Q: What does DFT-PBE give for a (010) slab of orthorhombic SrLaGa (Cmcm)?
A: The work function is 2.4 eV.

Q: What does DFT-PBE give for a (0001) slab of hexagonal ordered Cs0.5Li1.5Pt3 (P-62m)?
A: The work function is 1.3 eV.

Q: What does DFT-PBE give for a (001) slab of tetragonal BaLaY2In4 (P4/mmm)?
A: The work function is 1.9 eV.

Q: What does r2SCAN+rVV10 give for a (010) slab of orthorhombic platinum digermanide (Pnnm)?
A: The work function is 4.7 eV.

Task: estimate the r2SCAN+rVV10 result for the (0001) surface of KTh2N3 (P-3m1).
Answer: work function 1.6 eV

Q: What does DFT-r2SCAN give for the (111) surface of B2 ScRh (Pm-3m)?
A: The work function is 3.6 eV.

Task: estimate the DFT-r2SCAN result for a (210) slab of orthorhombic IrPtSi (Pnma).
Answer: work function 5.1 eV

Q: What does r2SCAN+rVV10 give for the (001) surface of Pd2Pb2Ge (I4/mmm)?
A: The work function is 4.1 eV.

Task: estimate the DFT-r2SCAN result for a (12-32) slab of rhombohedral TbNi12B6 (R-3m) (no spin).
Answer: work function 4.4 eV

Q: What does r2SCAN+rVV10 give for a (0001) slab of trigonal ThSiTe (P-3m1)?
A: The work function is 5.5 eV.

Task: estimate the DFT-PBE result for a (01-12) slab of trigonal NaTa3N4 (P-3m1).
Answer: work function 3.8 eV

Q: What does DFT-PBE give for a (210) slab of CsCl-type rhodium aluminide?
A: The work function is 4.2 eV.

Q: What does r2SCAN+rVV10 give for a (001) slab of tetragonal LaSbSe (I4/mmm)?
A: The work function is 4.8 eV.

Q: What does DFT-r2SCAN give for a (101) slab of orthorhombic SmVB4 (Pbam)?
A: The work function is 3.4 eV.

Q: What does DFT-PBE give for a (111) slab of orthorhombic Li2BaLaGe3 (Cmcm)?
A: The work function is 2.8 eV.

Q: What does r2SCAN+rVV10 give for the (401) surface of Ca3La8N9H2 (C2/m)?
A: The work function is 2.2 eV.

Q: What does r2SCAN+rVV10 give for a (001) slab of tetragonal NaHf3Pd5 (P4/nmm)?
A: The work function is 2.3 eV.

Task: estimate the r2SCAN+rVV10 result for a (100) slab of cubic PaHfTc2 (Fm-3m).
Answer: work function 3.8 eV

Q: What does DFT-r2SCAN give for the (11-1) surface of Ba2Pd2Pb (C2/c)?
A: The work function is 2.6 eV.

Q: What does DFT-r2SCAN give for a (110) slab of monoclinic ReP2 (C2/m)?
A: The work function is 5.0 eV.

Task: estimate the r2SCAN+rVV10 result for a (103) slab of alpha-thorium disilicide.
Answer: work function 4.0 eV

Q: What does DFT-r2SCAN give for the (0001) surface of TlHf2TiS6 (P-62m)?
A: The work function is 5.4 eV.

Q: What does DFT-r2SCAN give for a (112) slab of orthorhombic MoCoP (Pnma)?
A: The work function is 4.6 eV.

Q: What does DFT-r2SCAN give for a (100) slab of orthorhombic BaNiGe (Pnma) (no spin)?
A: The work function is 2.7 eV.